Simulation summary

LiNd2HO3 (space group Immm); r2SCAN; K_0 146 GPa
Al3BiLa2O9 (space group Cc, monoclinic); a learned potential, harmonic, on a structure that the potential relaxed and DFT didn't; frequency of the softest zone-centre optic mode with a machine-learning interatomic potential (negative when imaginary) -16 1/cm; highest Γ-point phonon frequency without LO-TO splitting (machine-learning potential) 784 1/cm; phonon ω_min over cell-doubling q (ML potential, < 0 if imaginary) 44 1/cm; highest phonon wavenumber calculated with a machine-learning force field 786 1/cm